Calculated properties

HSE06-D3(BJ)//r2SCAN+rVV10 with a CCSD(T) cluster correction run on OH-terminated SiO2(101) (α-cristobalite, single silanols, 4.9 OH nm⁻²), etch step (*O)3SiF + H2O(g) → (*O)2SiF(OH) + *OH (H2O breaking the Si-O back bond; biaxially strained by +4%), lateral cell size: 1.76 nm² (remark: r2SCAN+rVV10 missed its lab check on barriers; a higher saddle may lie on the way; the reference surface relaxed to a lower form) finished: activation barrier relative to the adsorbed reactants = 1.81 eV, transition-state energy minus the sum of the isolated reactant energies = 1.13 eV, activation energy of the reverse reaction = 0.95 eV
rev-vdW-DF2 on r2SCAN+rVV10 geometries run on amorphous GeSe, reaction Ge-Se + H2 → Ge-H + H-Se of one molecule with one Ge-Se bond, mean over 3 typical bonds (remark: barely checked against measurements; a learned potential made the glass; probably about 0.2 eV too low, to judge by coupled cluster on molecules; many such bonds gave no path; at some sites the attacked bond doesn't fully break) finished: transition-state energy above the molecule's lowest state beside the bond = 1.47 eV